First-principles data

compound; symmetry; case; functional; remark; conduction-band effective mass [m0]
Li4Nb4SO7; Cm; +2.25% biaxial strain in the (001) plane, other dimensions held; r²SCAN; doubtful; 2.71
Cs2F2I4Pb; I4/mmm, no. 139; -; GGA-PBEsol; doubtful: the gap is so narrow that the bands may be inverted; 0.34
C2CsPtRb; P3m1, no. 156; -; MS0; -; 0.32
Ga2N5Sc2Y; R3m, no. 160; -; GGA-PBEsol; -; 0.41
MgO6Sn2Zn; R3, no. 146; -; DFT-LDA; -; 0.23
CaO8S2Sr; R-3, no. 148; -; WC; -; 0.50
C7H5NO5; P-1, no. 2; biaxially strained by +0.75% in the (001) plane; N12; -; 4.02
La2S2HF; Ama2; -; GGA-PBEsol; -; 0.43
AuBr2Cs; P4/nmm, no. 129; -; mTASK; -; 0.28
C2H6Cd; P2_1/c, no. 14; shear strain of +6.75% between the [010] and [100] directions; r²SCAN+D3(BJ); doubtful; 1.04
AlAs3Ga2; Cmc2_1, no. 36; -; r²SCAN; -; 0.09
GeSSnTe; Pm, no. 6; -; TM; -; 0.31